First-principles data

the aqueous reaction H2O2 + Ti(OH)3(NHTiF3) → TiF3(OOH) + Ti(OH)3(NH2), undissociated molecules at 1 mol/L in pure water, no explicit solvent by DLPNO-CCSD(T)/CBS//B3LYP-D4 plus ωB97M-V/SMD solvation (remark: checked against only a few measurements) -> ΔG at 25 °C -105.6 kJ mol⁻¹
transformation of NH2OH plus SiH(OH)(GeH3)2 into SiH(OH)(GeH3)(ONH2) plus GeH4 under aqueous conditions, 1 M undissociated species in pure water, implicit solvent only by ωB97M-V/C-PCM//B3LYP-D4 (remark: checked against only a few measurements) -> ΔG at 25 °C -87.3 kJ mol⁻¹
reaction H3PO4 + SiF(OH)2(CH2SiH3) → SiH3(CH3) + SiF(OH)2(OP(O)(OH)2) in water, 1 M undissociated species in pure water, implicit solvent only by DLPNO-CCSD(T)/CBS//B3LYP-D4 plus ωB97M-V/SMD solvation (remark: checked against only a few measurements) -> ΔG at 25 °C -80.3 kJ mol⁻¹
the aqueous reaction H2O2 + Si(OH)3(Ge(SiH3)3) → H2O + Si(OH)3(OGe(SiH3)3), undissociated molecules at 1 mol/L in pure water, no explicit solvent by r2SCAN-D4/SMD//B3LYP-D4 (remark: checked against only a few measurements) -> ΔG at 25 °C -432.4 kJ mol⁻¹
aqueous reaction H3PO4 + Hf(OH)3(NHHf(OH)3) → P(O)(OH)2(OHf(OH)3) + Hf(OH)3(NH2), 1 M undissociated species in pure water, implicit solvent only by ωB97M-V/SMD//B3LYP-D4 (remark: checked against only a few measurements) -> ΔG at 25 °C -89.9 kJ mol⁻¹, Δ_rE (electronic) -87.0 kJ mol⁻¹
aqueous reaction H2O + H16GeO2Si9 (SMILES O[Si]1(O)[SiH]2[SiH2][SiH]3[SiH2][SiH]([SiH2]2)[SiH2][GeH]1[SiH2]3) → H18GeO3Si9 (SMILES O[Si](O)(O)[SiH]1[SiH2][SiH]2[SiH2][GeH2][SiH2][SiH]([SiH2]2)[SiH2]1), 1 M undissociated species in pure water, implicit solvent only by ωB97M-V/SMD//B3LYP-D4 (remark: checked against only a few measurements) -> ΔG at 25 °C -60.1 kJ mol⁻¹, Δ_rE (electronic) -86.3 kJ mol⁻¹
transformation of HF plus Ge(OH)(GeH3)2(OGeH3) into GeH3(OH) plus GeF(OH)(GeH3)2 under aqueous conditions, 1 M undissociated species in pure water, implicit solvent only by ωB97M-V/SMD//B3LYP-D4 (remark: checked against only a few measurements; the continuum hydrates HF too weakly) -> ΔG at 25 °C -38.5 kJ mol⁻¹, Δ_rE (electronic) -30.9 kJ mol⁻¹
transformation of NH2OH plus SiH3(GeH3) into GeH3(ONH2) plus SiH4 under aqueous conditions, 1 M undissociated species in pure water, implicit solvent only by ωB97M-V/C-PCM//B3LYP-D4 (remark: checked against only a few measurements) -> ΔG at 25 °C -1.5 kJ mol⁻¹
the aqueous reaction H2O2 + H4O4Si2 (SMILES O[Si]1(O)O[SiH2]O1) → Si(OH)2(OOH)(OSiH2OH), undissociated molecules at 1 mol/L in pure water, no explicit solvent by ωB97M-V/SMD//B3LYP-D4 (remark: checked against only a few measurements) -> ΔG at 25 °C -55.4 kJ mol⁻¹, Δ_rE (electronic) -99.0 kJ mol⁻¹
the aqueous reaction H2O2 + Ga(OH)2(NHGaCl2(H2O))(H2O) → GaCl2(OOH)(H2O) + Ga(OH)2(NH2)(H2O), undissociated molecules at 1 mol/L in pure water, no explicit solvent by DLPNO-CCSD(T)/CBS//B3LYP-D4 plus ωB97M-V/SMD solvation (remark: checked against only a few measurements) -> ΔG at 25 °C 9.0 kJ mol⁻¹
the aqueous reaction HF + Cd(OH)(SH)(H2O)2 → H2S + CdF(OH)(H2O)2, undissociated molecules at 1 mol/L in pure water, no explicit solvent by ωB97M-V/SMD//B3LYP-D4 (remark: checked against only a few measurements; the continuum hydrates HF too weakly) -> ΔG at 25 °C 23.5 kJ mol⁻¹, Δ_rE (electronic) 30.0 kJ mol⁻¹
reaction between CH3C(O)OOH and Si(OH)3(SiH(SiH3)2) forming CH3COOH and Si(OH)3(OSiH(SiH3)2) in aqueous solution, 1 M undissociated species in pure water, implicit solvent only by PBE0-D3(BJ)/SMD//B3LYP-D4 (remark: checked against only a few measurements) -> ΔG at 25 °C -495.8 kJ mol⁻¹
reaction in water with H2O2 and Ti(OH)3(OTiF2(OH)) as reactants and TiF2(OH)(OOH) and Ti(OH)4 as products, 1 M undissociated species in pure water, implicit solvent only by ωB97M-V/SMD//B3LYP-D4 (remark: checked against only a few measurements) -> ΔG at 25 °C 10.4 kJ mol⁻¹, Δ_rE (electronic) 25.8 kJ mol⁻¹
the aqueous reaction H3PO4 + Si(OH)(GeH3)3 → H2O + Si(GeH3)3(OP(O)(OH)2), undissociated molecules at 1 mol/L in pure water, no explicit solvent by PBE0-D3(BJ)/SMD//B3LYP-D4 (remark: checked against only a few measurements) -> ΔG at 25 °C 0.9 kJ mol⁻¹
transformation of HF plus Si(OH)3(CH2F) into CH3F plus SiF(OH)3 under aqueous conditions, 1 M undissociated species in pure water, implicit solvent only by ωB97M-V/SMD//B3LYP-D4 (remark: checked against only a few measurements; the continuum hydrates HF too weakly) -> ΔG at 25 °C -156.1 kJ mol⁻¹, Δ_rE (electronic) -153.1 kJ mol⁻¹
transformation of NH2OH plus GeH(SiH3)3 into Ge(ONH2)(SiH3)3 plus H2 under aqueous conditions, 1 M undissociated species in pure water, implicit solvent only by ωB97M-V/SMD//B3LYP-D4 (remark: checked against only a few measurements) -> ΔG at 25 °C 21.0 kJ mol⁻¹, Δ_rE (electronic) 22.8 kJ mol⁻¹
the aqueous reaction H3PO4 + Hf(OH)3(NHHfF3) → P(O)(OH)2(OHfF3) + Hf(OH)3(NH2), undissociated molecules at 1 mol/L in pure water, no explicit solvent by PBE0-D3(BJ)/SMD//B3LYP-D4 (remark: checked against only a few measurements) -> ΔG at 25 °C -63.0 kJ mol⁻¹
transformation of HF plus Ge(GeH3)(OGeH3)3 into GeF(OGeH3)3 plus GeH4 under aqueous conditions, 1 M undissociated species in pure water, implicit solvent only by r2SCAN-D4/SMD//B3LYP-D4 (remark: checked against only a few measurements; the continuum hydrates HF too weakly) -> ΔG at 25 °C -41.0 kJ mol⁻¹
aqueous reaction H2O + Sn(OH)(OSnOH) → Sn(OH)2 + Sn(OH)2, 1 M undissociated species in pure water, implicit solvent only by r2SCAN-D4/SMD//B3LYP-D4 (remark: checked against only a few measurements) -> ΔG at 25 °C -8.3 kJ mol⁻¹
reaction in water with H2O and SnF3(OSi(OH)3) as reactants and Si(OH)4 and SnF3(OH) as products, 1 M undissociated species in pure water, implicit solvent only by ωB97M-V/SMD//B3LYP-D4 (remark: checked against only a few measurements) -> ΔG at 25 °C -13.4 kJ mol⁻¹, Δ_rE (electronic) 8.1 kJ mol⁻¹
transformation of Br2 plus SiH2(GeH3)2 into GeH3Br plus SiH2Br(GeH3) under aqueous conditions, 1 M undissociated species in pure water, implicit solvent only by PBE0-D3(BJ)/SMD//B3LYP-D4 (remark: checked against only a few measurements) -> ΔG at 25 °C -246.1 kJ mol⁻¹
aqueous reaction Si(CH3)2(OSiH3)(C(CH3)3) + H3PO4 → Si(CH3)2(C(CH3)3)(OP(O)(OH)2) + SiH3(OH), 1 M undissociated species in pure water, implicit solvent only by LC-ωPBE-D3(BJ)/SMD//B3LYP-D4 (remark: checked against only a few measurements) -> ΔG at 25 °C -3.5 kJ mol⁻¹
the aqueous reaction HF + Zr(OH)3(OZrF2(OH)) → ZrF3(OH) + Zr(OH)4, undissociated molecules at 1 mol/L in pure water, no explicit solvent by PBE0-D3(BJ)/SMD//B3LYP-D4 (remark: checked against only a few measurements; the continuum hydrates HF too weakly) -> ΔG at 25 °C -38.9 kJ mol⁻¹
transformation of NH2OH plus Si(GeH3)4 into Si(GeH3)3(ONH2) plus GeH4 under aqueous conditions, 1 M undissociated species in pure water, implicit solvent only by r2SCAN-D4/SMD//B3LYP-D4 (remark: checked against only a few measurements) -> ΔG at 25 °C -29.5 kJ mol⁻¹